{"compound": "(H₃O)I", "space_group": "#160", "method": "diffusion Monte Carlo on cohesion (with LDA's fixed nodes, against r²SCAN+rVV10)", "ΔE_coh (DMC − DFT) [eV atom⁻¹]": -0.06}
{"compound": "strontium nickel fluoride SrNiF₄", "space_group": "#36", "method": "r²SCAN+U", "remark": "not an altermagnet", "degree of spin polarisation of a current flowing in the best direction [%]": 0.00, "maximum altermagnetic splitting ΔE_max [eV]": 0.00, "average altermagnetic (AM) splitting of opposite-spin bands [eV]": 0.000}